Q: What does SevenNet-l3i5 (machine-learned potential) give for IrCS4 [P2_1/c]?
A: The shear modulus (Hill average) is 22.59 GPa and the Young's modulus (Hill average) is 54.49 GPa.

Q: What does optB88-vdW give for O_i⁰ in NaLi3S2 [Fd-3m] (24-atom cell)?
A: The net spin moment of the cell is 1.998 μB and the largest spin moment on one atom is 0.382 μB.

Q: What does DFT (PBE) give for an isolated sheet of PtSeTe [P3m1] (3 layers)?
A: The density of states within about 0.2 eV of the Fermi level is 0.271 states/eV per atom.

Q: What does PET-MAD-S 1.6+D3(BJ) (machine-learned potential) give for Ga8P5N3 [I-4m2]?
A: The formation energy is -0.37 eV per atom.

Q: What does DFT (PBEsol) give for YZrB4 [Immm]?
A: The density of states within about 0.4 eV of the Fermi level is 0.217 states/eV per atom.

Task: estimate the revPBE+D3 result for the (100) surface of GaAl2Sb3 [Imm2] (6.5 Å film) (remark: doubtful: it includes the strain energy of another functional's geometry).
Answer: surface energy 0.76 J/m²

Task: estimate the BLYP result for TaNbRu6 [P4/mmm].
Answer: density of states within about 0.4 eV of the Fermi level 1.060 states/eV per atom

Task: estimate the DFT (PBEsol) result for CoAl [R-3m].
Answer: density of states within about 0.2 eV of the Fermi level 0.919 states/eV per atom, mean Fermi velocity 3.378 10⁵ m/s, spin polarisation near the Fermi level -29.37 % and largest spin moment on one atom 0.662 μB

Task: estimate the DFT (PBE) result for an isolated sheet of TiCrBr2Cl4.
Answer: largest spin moment on one atom 2.839 μB

Task: estimate the DFT (PBE) result for perovskite GdScO3 (1 0 0) (11.5 Å film).
Answer: net magnetic moment 1.40 μB per atom

Q: What does DFT (PBEsol) give for Hg2Zn3S4Se [Imm2]?
A: The lowest optical phonon at the zone centre (negative if imaginary) is 24.70 cm⁻¹.

Measurements on bulk MgSe (zinc blende, F-43m) find a band gap of 4.05 eV (300 K).
Q: What does hybrid DFT (HSE06) give for rock-salt MgSe (1 1 0) [Fm-3m] (7.8 Å film)?
A: The calculated band gap is 2.16 eV.

Q: What does PBE0@PBE give for an isolated sheet of Si3H (with Cl for the outermost H)?
A: The calculated smallest direct gap is 2.904 eV.

Q: What does DFT (PBE) give for In2PSb [P3m1]?
A: The formation energy is -0.12 eV per atom.

Task: estimate the DFT (PBE) result for KFeSe2 (0 0 1) [C2/c] (5.2 Å film) (remark: not the ground state).
Answer: electron affinity 4.61 eV

Task: estimate the rev-vdW-DF2 result for CoVTe4 [P-6m2].
Answer: lattice constant a 3.604 Å and lattice constant c 12.90 Å